First-principles data

MgZnO2, (010) film, about 11 Å thick ({10-10} on the underlying hexagonal axes) by DFT (PBEsol) => calculated smallest valence-to-conduction band gap at the same k-point 1.716 eV
tetragonal CdTeMoO$_{6}$ [P$\bar{4}$2$_{1}$m], nanosheet, 1L by HSE06@PBE => calculated smallest valence-to-conduction band gap at the same k-point 4.835 eV [lab value: bulk CdTeMoO6 (tetragonal, P-421m): band gap = 3.59 eV]
monoclinic ordered AlAs$_{0.75}$Sb$_{0.25}$ [Cm], (010) facet, film thickness 4.1 Å by HSE06@PBE => calculated smallest valence-to-conduction band gap at the same k-point 2.601 eV
trigonal Tl$_{3}$As$_{5}$O$_{9}$ [P31m] by PBE0@PBE => calculated smallest valence-to-conduction band gap at the same k-point 4.754 eV
zinc-blende AlAs, (110) facet, film thickness 12.2 Å by r2SCAN meta-GGA => calculated smallest valence-to-conduction band gap at the same k-point 1.952 eV [lab value: bulk AlAs (F-43m): smallest direct gap = 3.0 eV (approximate)]
trigonal SnGe$_{2}$S$_{3}$Se$_{3}$ [P31m], nanosheet, number of layers: 3 by HSE06@PBE (remark: doubtful: the smearing may have much effect on the result) => calculated smallest valence-to-conduction band gap at the same k-point 1.157 eV
monoclinic ordered Hf$_{0.5}$Ti$_{0.5}$SSe [P2/m] by r²SCAN+D3(BJ) => calculated smallest valence-to-conduction band gap at the same k-point 0.387 eV
trigonal LaLuO$_{3}$ [P3m1], (11$\bar{2}$0) facet, film thickness 7.5 Å by LAK => calculated smallest valence-to-conduction band gap at the same k-point 3.474 eV [lab value: bulk LaLuO3 (perovskite, Pnma): optical gap = 5.6 eV]
monoclinic ordered Hf$_{0.5}$Zr$_{0.5}$S$_{2}$ [C2/m] by r²SCAN+D3(BJ) => calculated smallest valence-to-conduction band gap at the same k-point 1.237 eV
orthorhombic ordered CuCl$_{0.5}$Br$_{0.5}$ [Pmc2$_{1}$] by DFT (PBEsol) => calculated smallest valence-to-conduction band gap at the same k-point 0.541 eV
β-Ge3N4 [P63/m], (0001) surface, 4.7 Å film by DFT (PBE) => calculated smallest valence-to-conduction band gap at the same k-point 0.402 eV
monoclinic ordered InP$_{0.4}$As$_{0.2}$Sb$_{0.4}$ [Cm] by HSE03 => calculated smallest valence-to-conduction band gap at the same k-point 0.275 eV
AuPS4 [I-4], (100) surface, 16.4 Å film by r2SCAN meta-GGA => calculated smallest valence-to-conduction band gap at the same k-point 0.355 eV
orthorhombic Ga$_{3}$PAs$_{2}$ [Pmn2$_{1}$], (100) facet, film thickness 4.0 Å by HSE06@PBE => calculated smallest valence-to-conduction band gap at the same k-point 2.507 eV
orthorhombic ZnSiN$_{2}$, (100) facet, film thickness 7.9 Å by HSE06@PBE => calculated smallest valence-to-conduction band gap at the same k-point 3.447 eV
tetragonal ordered Ge$_{0.5}$Si$_{0.5}$O$_{2}$ [P$\bar{4}$2$_{1}$m], (100) facet, film thickness 8.6 Å by PBEsol+D3 => calculated smallest valence-to-conduction band gap at the same k-point 2.974 eV
rhombohedral In$_{2}$O$_{3}$ by PBE+D3(BJ) => calculated smallest valence-to-conduction band gap at the same k-point 1.004 eV [lab value: In2O3 (Ia-3): band gap = 2.7 eV]
trigonal Zn$_{3}$SSe$_{2}$ [P3m1], (11$\bar{2}$0) facet, film thickness 6.0 Å by HSE06@PBE => calculated smallest valence-to-conduction band gap at the same k-point 3.057 eV
zinc-blende AlP [F-43m], (110) surface, 9.7 Å film by HSE06@PBE => calculated smallest valence-to-conduction band gap at the same k-point 2.057 eV [lab value: bulk AlP (zincblende, F-43m): smallest direct gap = 3.63 eV (4 K, optical)]
orthorhombic CdSbS$_{2}$Cl [Pnma], (001) facet, film thickness 12.8 Å by HSE06 hybrid DFT => calculated smallest valence-to-conduction band gap at the same k-point 1.651 eV
InN, film, in (11$\bar{2}$0) orientation,, ~7 Å thick, outermost In replaced by Ga by PBE0@PBE => calculated smallest valence-to-conduction band gap at the same k-point 2.444 eV
theta-Al$_{2}$O$_{3}$ [C2/m] by BLYP => calculated smallest valence-to-conduction band gap at the same k-point 4.955 eV [lab value: Al2O3 (sapphire, R-3c): band gap = 9.0 eV (300 K)]
trigonal BAlN$_{2}$ [P3m1], (11$\bar{2}$0) facet, film thickness 4.3 Å by PBE+D3(BJ) => calculated smallest valence-to-conduction band gap at the same k-point 1.943 eV
rhombohedral SnHfO$_{3}$ [R$\bar{3}$] by r²SCAN+rVV10 => calculated smallest valence-to-conduction band gap at the same k-point 3.497 eV
hexagonal PbS [P6$_{3}$mc] by DFT-LDA => calculated smallest valence-to-conduction band gap at the same k-point 0.997 eV [lab value: PbS (rocksalt, Fm-3m): smallest direct gap = 0.41 eV (300 K, direct)]
alpha-GeTe [R3m], (11-20) surface, 6.3 Å film by MS2 => calculated smallest valence-to-conduction band gap at the same k-point 0.682 eV
monoclinic PbGeBr$_{2}$I$_{2}$ [P2/m], nanosheet, 1L by HSE03 => calculated smallest valence-to-conduction band gap at the same k-point 3.091 eV
orthorhombic ordered Sc$_{0.5}$Al$_{0.5}$N [Pmmn], (010) facet, film thickness 8.7 Å by DFT (PBE) => calculated smallest valence-to-conduction band gap at the same k-point 1.128 eV
rhombohedral ZnInAlO$_{4}$ [R3m], (11$\bar{2}$0) facet, film thickness 8.2 Å by DFT (PBE) => calculated smallest valence-to-conduction band gap at the same k-point 1.679 eV
rock-salt CaO, (001) facet, film thickness 9.7 Å by HSE06@PBE => calculated smallest valence-to-conduction band gap at the same k-point 4.272 eV [lab value: bulk CaO (NaCl type, Fm-3m): smallest direct gap = 6.88 eV (single crystal, 2 K, direct gap at X point)]
rhombohedral ZnGeN$_{2}$ [R3m], (11$\bar{2}$0) facet, film thickness 4.8 Å by r²SCANh => calculated smallest valence-to-conduction band gap at the same k-point 1.613 eV [lab value: ZnGeN2 (Pna21): band gap = 3.4 eV (vapor-liquid-solid grown, photoluminescence)]
β-Si3N4 [P63/m] by DFT (PBE) => calculated smallest valence-to-conduction band gap at the same k-point 4.518 eV [lab value: Si3N4 (γ, spinel, Fd-3m): band gap = 5.05 eV (direct)]